Computed values

compound; space group; case; theory; remark; result
Sc₂₄GeTe₁₂S₂₃; Pmm2, #25; -; HSEsol; the magnetic order is undecided; net spin moment 0.0 μB per atom
TaAgO₃; R3̄, #148; -; r2SCAN; -; formation energy from the elements -2.2 eV per atom
ThY₃N₄; Pm3̄m, #221; -; the RPA on formation and cohesion (on r²SCAN's orbitals); -; random-phase-approximation (RPA) formation energy -1.79 eV per atom
cubic perovskite SrSiO₃; -; neutral vacant Si site (Va_Si); r2SCAN; unsure; change in net spin moment caused by a single vacancy 0.00 μB
Ta₅CuBiAg₅Cs₁₂Te₂₀Se₄; F222, #22; (021) face; r²SCAN+rVV10; -; E_surf 0.2 J/m²
Ba₂PN₃; Cmcm, #63; -; r2SCAN; -; "crystal density 5.58 g cm⁻³; energy relative to competing phases 99 meV per atom; cohesive energy Ec 4.65 eV per atom"
Ti₆C₅F; P3̄m1, #164; -; r2SCAN; -; "crystal density 4.79 g cm⁻³; cohesive energy Ec 6.76 eV per atom; electronic DOS g(EF) 0.44 per eV per atom"
AgBa₄Na₃Te₄F₄; P4̄2m, #111; -; HSE06; -; theoretical VBM–CBM gap 3.2 eV
GaNiFe; F4̄3m, #216; -; r2SCAN; -; volume 14 Å^3/atom
FeThB₄; Pbam, #55; -; r2SCAN; -; formation energy from the elements -0.5 eV per atom
IrOs; R3̄m, #166; slab: large; r2SCAN; -; E_ads(N) − E_ads(O) (r2SCAN) -0.88 eV
Ta18N29; Cm; no spin; r2SCAN; -; formation energy from the elements -1.2 eV per atom
PtKAsS₂; P2₁, #4; -; r2SCAN; -; "energy separation between the CBM and the opposite-spin conduction band edge 0.00 eV; energy of the next band above the CBM at the same k-point, relative to the CBM 0.83 eV; smallest energy separation to the next band among states near the valence band maximum 0.00 eV; hole effective mass in the lightest direction 1.23 m₀; highest hole effective mass in any crystal direction 4.73 m₀; absolute VBM offset between spin channels 0.00 eV"
Ca2Cd2As2Se; R-3m; (01-15) surface; r²SCAN+rVV10; -; E_surf 0.6 J/m²
ordered Ga₀.₂₅Al₀.₇₅Sb; I4̄2m, #121; -; the study of doping limits (r²SCAN+rVV10, against HSE06's band edges); -; "n-type Fermi-level limit below EC -0.08 eV; p-type doping limit above the VBM -0.59 eV"
CdSc₄HfAs₆O₂₄; Cm, #8; (010) face; r2SCAN; -; E_surf 0.7 J/m²